Simulation summary

Ba3Ga2Si2 [Immm] by DFT-r2SCAN → second-order elastic constant C11 91.2 GPa, second-order elastic constant C12 14.9 GPa, second-order elastic constant C13 17.6 GPa, second-order elastic constant C22 73.8 GPa, second-order elastic constant C23 24.5 GPa, second-order elastic constant C33 63.4 GPa
Ba3CaCuSi6O17 [Ama2] by r2SCAN+U → Vzz(Ca) -0.47 ×10²¹ V/m², EFG asymmetry parameter η at the Ca site 0.16, Ca quadrupolar coupling magnitude 0.466 MHz, highest-frequency Ca NQR line 0.100 MHz, Vzz(Cu) -8.01 ×10²¹ V/m², EFG asymmetry parameter η at the Cu site 0.00